With r²SCAN, we obtain for PaRuSn (space group F-43m) a current spin polarization (I_maj − I_min)/(I_maj + I_min) of -37 %, a lowest intraband plasma frequency over all polarization directions of 2.97 eV, a largest principal plasma frequency of 2.97 eV, a ρλ product of 12.9 10⁻¹⁶ Ω m², a best-axis resistivity scaling figure of merit ρ_0 × λ of 12.9 10⁻¹⁶ Ω m² and a (ρλ)_max (worst axis) of 12.9 10⁻¹⁶ Ω m².
With r2SCAN+rVV10, we obtain for Y3Ge3H2 (space group Cmcm) a current spin polarization (I_maj − I_min)/(I_maj + I_min) of 0.0 %, an rms electron velocity at the Fermi level of 3.67 10⁵ m/s, a lowest intraband plasma frequency over all polarization directions of 1.38 eV, a ρλ product of 31.3 10⁻¹⁶ Ω m², a best-axis resistivity scaling figure of merit ρ_0 × λ of 15.4 10⁻¹⁶ Ω m² and a (ρλ)_max (worst axis) of 104.2 10⁻¹⁶ Ω m².
Calculations on Zr3Ge (space group I-42m) with r2SCAN+rVV10 yield a current spin polarization (I_maj − I_min)/(I_maj + I_min) of 0.0 %, an rms electron velocity at the Fermi level of 1.33 10⁵ m/s, a lowest intraband plasma frequency over all polarization directions of 1.51 eV, a ρλ product of 25.9 10⁻¹⁶ Ω m², a best-axis resistivity scaling figure of merit ρ_0 × λ of 20.2 10⁻¹⁶ Ω m² and a (ρλ)_max (worst axis) of 30.1 10⁻¹⁶ Ω m².
Calculations on La2C2I (space group Pnma) with r²SCAN yield a current spin polarization (I_maj − I_min)/(I_maj + I_min) of 0.0 %, a lowest intraband plasma frequency over all polarization directions of 0.66 eV, a largest principal plasma frequency of 4.08 eV, a ρλ product of 37.7 10⁻¹⁶ Ω m², a best-axis resistivity scaling figure of merit ρ_0 × λ of 17.9 10⁻¹⁶ Ω m² and a (ρλ)_max (worst axis) of 183.4 10⁻¹⁶ Ω m².
With r²SCAN, we obtain for Ir3Zn2Ge (space group P-3m1) a current spin polarization (I_maj − I_min)/(I_maj + I_min) of 0.0 %.
Calculations on YNiBC (space group P4/nmm) with r²SCAN yield a current spin polarization (I_maj − I_min)/(I_maj + I_min) of 0.0 %, a lowest intraband plasma frequency over all polarization directions of 3.26 eV, a largest principal plasma frequency of 3.43 eV, a ρλ product of 26.4 10⁻¹⁶ Ω m², a best-axis resistivity scaling figure of merit ρ_0 × λ of 26.4 10⁻¹⁶ Ω m² and a (ρλ)_max (worst axis) of 26.4 10⁻¹⁶ Ω m².
With r2SCAN+rVV10, we obtain for Pr3NbSb5 (space group P63/mcm) a current spin polarization (I_maj − I_min)/(I_maj + I_min) of 0.0 %, an rms electron velocity at the Fermi level of 4.00 10⁵ m/s, a lowest intraband plasma frequency over all polarization directions of 2.15 eV, a ρλ product of 29.7 10⁻¹⁶ Ω m², a best-axis resistivity scaling figure of merit ρ_0 × λ of 18.7 10⁻¹⁶ Ω m² and a (ρλ)_max (worst axis) of 42.2 10⁻¹⁶ Ω m².
With r²SCAN, we obtain for LiW4O8 (space group P-4) a current spin polarization (I_maj − I_min)/(I_maj + I_min) of 0.0 %, a lowest intraband plasma frequency over all polarization directions of 2.86 eV, a largest principal plasma frequency of 6.04 eV, a ρλ product of 20.2 10⁻¹⁶ Ω m², a best-axis resistivity scaling figure of merit ρ_0 × λ of 11.5 10⁻¹⁶ Ω m² and a (ρλ)_max (worst axis) of 32.6 10⁻¹⁶ Ω m².
Calculations on Ni2BeSi2 (space group P-3m1) with PBEsol yield a current spin polarization (I_maj − I_min)/(I_maj + I_min) of 0.0 %.
With r2SCAN+rVV10, we obtain for HfPb9 (space group P4/mmm) a current spin polarization (I_maj − I_min)/(I_maj + I_min) of 0.0 %, an rms electron velocity at the Fermi level of 8.53 10⁵ m/s, a lowest intraband plasma frequency over all polarization directions of 4.07 eV, a ρλ product of 12.7 10⁻¹⁶ Ω m², a best-axis resistivity scaling figure of merit ρ_0 × λ of 10.0 10⁻¹⁶ Ω m² and a (ρλ)_max (worst axis) of 26.8 10⁻¹⁶ Ω m².
Calculations on Y2ThIrBr3 (space group P21/m) with PBEsol yield a current spin polarization (I_maj − I_min)/(I_maj + I_min) of 0.0 % and a ratio of the largest to the intermediate principal plasma frequency of 2.4.
Calculations on CsCdIn6 (space group R-3m) with r²SCAN yield a current spin polarization (I_maj − I_min)/(I_maj + I_min) of 0.0 %, a lowest intraband plasma frequency over all polarization directions of 2.23 eV, a largest principal plasma frequency of 2.64 eV, a ρλ product of 42.9 10⁻¹⁶ Ω m², a best-axis resistivity scaling figure of merit ρ_0 × λ of 34.4 10⁻¹⁶ Ω m² and a (ρλ)_max (worst axis) of 48.9 10⁻¹⁶ Ω m².